DFT results

At the DFT-HSE06 level, hydrogen interstitial near the heterointerface of an amorphous Al2O3 film on amorphous InGaZnO4 (0.1 Å from interface 2 in a-Al2O3, bonded to 1 O for q = +1 and to 1 Ga for q = -1) (remark: one site in one model; one charge is only metastable; the H stays a proton, with its electrons on the stack's own atoms; its depth differs with its charge; this method missed its lab check) shows an E(+1/0) − EV, with EV of amorphous InGaZnO4 of 5.25 eV, a separation between the amorphous InGaZnO4 conduction-band edge and the +1/0 trap level, EC − Et of -2.62 eV, an E(+1/0) − EV, with EV of amorphous Al2O3 of 5.11 eV and a separation between the amorphous Al2O3 conduction-band edge and the +1/0 trap level, EC − Et of 0.33 eV.

At the LAK on r2SCAN geometries level, InAs (F-43m) with a substitutional tellurium concentration of 1.1×10²¹ cm⁻³ (6.25% of the arsenic sublattice) (regular array of uncharged dopant atoms, r2SCAN+rVV10-optimized cell of the undoped host, spin-orbit effects omitted) (remark: the same calculation in HSE06 missed its lab check) shows an absorption-edge blueshift of the pristine host in the rigid-band approximation (RBA) at equivalent electron doping of 1.425 eV, an optical effective mass for the same electron doping modeled by a rigid Fermi-level shift in the undoped host of 0.270 m_0 and a bare plasma frequency ωp of the pristine host under rigid-band n-type doping to the same carrier density of 2.38 eV.

According to DD-PBE0 on HSE06 geometries, Ga on the Si site in quartz (SiO2) (space group P3221, No. 154) (q = 0, S = 1/2, approximately C1 symmetry) (remark: HSE06, which gave the structure, may spread the hole too far) has a combined contribution of all gallium atoms to the net spin magnetisation of -0.01 electrons, a combined contribution of all oxygen atoms to the net spin magnetisation of 1.01 electrons and a combined contribution of all silicon atoms to the net spin magnetisation of -0.01 electrons.

According to LAK on r2SCAN geometries, an O atom (bonded to 2 In and 2 Zn; 2.80 Å from the defect) at interstitial H (charge -1; as H on metal; nearest metals Zn at 1.6 Å, Zn at 1.8 Å, Ga at 2.6 Å, Zn at 2.7 Å and In at 3.2 Å) in am-InGaZnO4 (remark: such values missed their lab check; a learned potential made the glass; usually not the lowest form at this charge) has a ¹⁷O QCC (C_Q) of 3.29 MHz.

According to transition-state theory on r2SCAN+rVV10 (no better than guessing on published processes), the initial uptake of dichlorobis(cyclopentadienyl)hafnium after the inhibitor (dimethylamino)trimethylsilane (100 Pa; a layer with a one-molecule gap in each cell wherever it stays) on bare Cu(111) as against amorphous SiO2 with 4.1 × 10¹⁴ OH/cm² (precursor supplied at 10 Pa) (remark: this method missed its lab check on sticking probabilities; first steps on ideal surfaces, not a film's selectivity; one patch of a glass that a learned potential made; the limits are for a further step that takes 1 s or no time; the reference surface relaxed to a lower form; the slab has a lower form; this approach missed its lab check on selectivity; uptake on Cu(111) may be too high; uptake on SiO2 may be too high) has a lower limit of log10 of the uptake-rate ratio Cu(111)/SiO2 at 150 °C of 11.3, a lower limit of log10 of the uptake-rate ratio Cu(111)/SiO2 at 250 °C of 7.2, an upper limit of the common logarithm of the uptake rate on Cu(111) divided by that on SiO2, 150 °C of 14.5 and an upper limit of the common logarithm of the uptake rate on Cu(111) divided by that on SiO2, 250 °C of 12.5.

According to RPBE//rev-vdW-DF2, the reaction SiBr3* → SiBr2* + Br* on Si-terminated Mo3Si(110) (remark: not checked against measurements) has an energy change of the surface reaction, each species adsorbed on its own of -0.02 eV.

At the optB88-vdW//rev-vdW-DF2 level, CO/Ru(0001) (remark: the same calculation in rev-vdW-DF2 missed its lab check on binding energies) shows a ΔG of adsorption at 200 °C and a pressure of 10 Pa, harmonic adsorbate model of -0.85 eV, a ΔG of adsorption at 300 °C and a pressure of 10 Pa, harmonic adsorbate model of -0.62 eV and a ΔG of adsorption at 400 °C and a pressure of 10 Pa, harmonic adsorbate model of -0.40 eV.

According to DFT-HSE06, a N–H defect pair (N_{O}–H_{i}) in monoclinic HfO2 (most favourable atomic arrangement for each defect charge) (remark: the pair may not be bound; its two charges lie on unlike sites or axes; it may have changed its form; not checked against measurements) has a defect level E(0/-2) − Ev, (001) biaxial strain of -2% of 4.639 eV.

According to LAK on r2SCAN geometries, an O atom (neighbours Zn at 1.94 Å (which has 5 O), In at 2.00 Å (5 O), In at 2.08 Å (5 O); 3.76 Å from the defect) at interstitial H (charge -1; as H on metal; nearest metals In at 1.7 Å, Zn at 2.4 Å, Zn at 2.4 Å, Zn at 2.5 Å and In at 2.8 Å) in amorphous In-Ga-Zn oxide (In:Ga:Zn = 3:1:2) (remark: such values missed their lab check; a learned potential made the glass; usually not the lowest form at this charge; the sign means little, as η is near 1) has a ¹⁷O QCC (C_Q) of 3.64 MHz and an electric field gradient asymmetry parameter of 0.93.

According to r2SCAN-D4//ωB97X-D3(BJ), the gas-phase dissociative ionization e⁻ + Ta(NtBu)Cl → TaCl + NtBu⁺ (rearranged) + 2 e⁻ (remark: not checked against measurements; includes a large, rough spin-orbit shift; a ground state's spin is unsure) has a thermochemical threshold Eth(0 K) of 12.00 eV.

At the RPBE//r2SCAN+rVV10 level, the reaction AsH3(g) → AsH2* + H* (dissociative adsorption; AsH2 goes to the Si atom and H to the Ge atom) at the two atoms of one dimer (bare Si and bare Ge) on clean Si(001)-(2×1) surface (2.36 nm² surface cell) (remark: r2SCAN+rVV10 missed its lab check on barriers) shows an Ea (relative to the adsorbed state) of 0.70 eV, a saddle-point energy relative to the separated reactants of 0.23 eV and a reverse activation barrier Ea(rev) of 1.59 eV.

According to ωB97M(2)//PBE0-D3(BJ), the gas-phase reaction YCp2(iBu) → YCp2 + iBu (remark: not checked against measurements) has a BDE at 298 K of 286.0 kJ mol⁻¹.